Simulation summary

| formula | system | theory | remark | relative enthalpy at 298 K (vs. separated reactants) [kJ mol⁻¹] |
|---|---|---|---|---|
| pre-reaction complex of the gas-phase ligand exchange WH3(O)F + BH3 → WH4(O) + BH2F | singlet state | PBE0-D3(BJ)//ωB97X-D3(BJ) (ωB97X-V for some structures) | not checked against measurements | -138.3 |
| product complex of the gas-phase ligand exchange Ti(CH3CH(CH3)O)4 + Si2H6 → TiH(CH3CH(CH3)O)3 + CH3CH(CH3)OSiH2SiH3 | singlet state | PBE0-D3(BJ)//ωB97X-D3(BJ) | not checked against measurements | 23.5 |
| an intermediate of the gas-phase ligand exchange CuI + Al(C2H5)3 → Cu(C2H5) + Al(C2H5)2I | singlet, with both the old and the new bonds | PBE0-D3(BJ)//ωB97X-D3(BJ) | not checked against measurements | -146.0 |
| product complex for the gas-phase abstraction reaction CrO2Cl2 + SiCl3 → CrO2Cl + SiCl4 | spin-1/2 state | PBE0-D3(BJ)//ωB97X-D3(BJ) | not checked against measurements | -217.3 |
| reactant complex of the gas-phase ligand exchange Cu(acac)2 + BCl3 → Cu(acac)Cl + BCl2OC(CH3)(CHC(CH3)(O)) | doublet; acac: acetylacetonate | r2SCAN-D4//ωB97X-D3(BJ) | not checked against measurements | -59.3 |
| product complex of the gas-phase ligand exchange Sb(N(CH3)2)3 + Si2H6 → SbH(N(CH3)2)2 + CH3N(CH3)SiH2SiH3 | singlet state | PBE0-D3(BJ)//ωB97X-D3(BJ) | not checked against measurements | -57.0 |
| reactant complex of the gas-phase ligand exchange Cu(P(CH3)3)(acac) + BH3 → CuH(P(CH3)3) + BH2OC(CH3)(CHC(CH3)(O)) | singlet; acac: acetylacetonate | r2SCAN-D4//ωB97X-D3(BJ) | not checked against measurements | -115.4 |
| intermediate minimum on the potential energy surface for the gas-phase ligand exchange WBr5 + BCl3 → WBr4Cl + BBrCl2 | spin doublet, holding both the reactant bond and the product bond | PBE0-D3(BJ)//ωB97X-D3(BJ) | not checked against measurements; strong spin-orbit coupling is left out | -6.6 |